Computed values

Q: What does r2SCAN give for SnAg<sub>2</sub>Mg (P4/mmm, tetragonal)?
A: The N(E) within ~0.4 eV of E<sub>F</sub> is 0.282 states/eV per atom.

Task: estimate the HSE06 result for the (010) face of Sn<sub>2</sub>ZnSr (P2<sub>1</sub>/m, monoclinic) (13.5-Å-thick slab).
Answer: N(E) within ~0.2 eV of E<sub>F</sub> 0.267 states/eV per atom

Task: estimate the HSE06 result for the (11-20) face of MgCN<sub>2</sub> (R-3m, rhombohedral) (8.2-Å-thick slab).
Answer: EA 1.49 eV

Q: What does BLYP give for the (010) face of AlCr<sub>5</sub> (Cmmm, orthorhombic) (12.1-Å-thick slab) (remark: doubtful: it includes the strain energy of another functional's geometry)?
A: The E<sub>surf</sub> is 2.34 J/m^2.

Task: estimate the PBEsol result for Rh5Ni4 (I4/mmm).
Answer: elastic modulus C<sub>13</sub> 197.6 GPa, elastic modulus C<sub>33</sub> 339.3 GPa, elastic modulus C<sub>44</sub> 159.5 GPa, largest atomic spin magnetic moment 0.468 μB, Voigt-Reuss-Hill Poisson ratio ν<sub>VRH</sub> 0.297 and v<sub>L</sub> (polycrystal) 6.025 km/s

Q: What does HSE06 give for In-site Y (Y<sub>In</sub>) in orthorhombic InLaO<sub>3</sub> (1 out of 8)?
A: The lattice parameter a is 5.958 angstrom, the lattice parameter b is 8.281 angstrom, the unit-cell parameter c is 5.733 angstrom, the mean distance between the dopant and its 6 nearest neighbours is 2.228 angstrom and the atomic volume change ΔΩ/Ω<sub>0</sub> is 1.065 %.

Task: estimate the LDA result for a neutral C vacancy defect (Vac<sub>C</sub>) (site 1 of 8) in TiSi<sub>7</sub>C<sub>8</sub> (Cm, monoclinic) (32-atom simulation cell, with respect to the elemental phases) (remark: doubtful: it includes the strain energy of another functional's geometry).
Answer: defect formation enthalpy ΔH<sub>f</sub> 3.85 eV

Task: estimate the HSE06 result for the (100) surface of Rb3NiO2 (P42/mnm) (12.5 Å film) (remark: doubtful).
Answer: EA 1.03 eV

Q: What does PBEsol give for a neutral Pd vacancy (next to 4 Hf and 8 Pd) in HfPd5Cu2 (C2/m) (32-atom cell, from the pure elements)?
A: The defect formation enthalpy ΔH<sub>f</sub> is 2.29 eV.

Task: estimate the HSE12 result for C-site P (P<sub>C</sub>) (next to 3 Ge and 1 Si) in Ge<sub>3</sub>SiC (Cm, monoclinic) (1 out of 6).
Answer: N(E) within ~0.4 eV of E<sub>F</sub> 0.084 states/eV per atom

Q: What does HSE06 give for neutral antisite Si on the Sb sublattice (Si<sub>Sb</sub>) (site 1 of 2) in La<sub>8</sub>SiSb<sub>5</sub> (I-4, tetragonal) (28-atom simulation cell, with respect to the elemental phases) (remark: doubtful: it includes the strain energy of another functional's geometry)?
A: The defect formation enthalpy ΔH<sub>f</sub> is 1.40 eV.

Task: estimate the HSE06 result for the (10-10) face of Ga<sub>4</sub>CuNi<sub>2</sub>Y (R-3m, rhombohedral) (5.8-Å-thick slab).
Answer: N(E) within ~0.2 eV of E<sub>F</sub> 0.288 states/eV per atom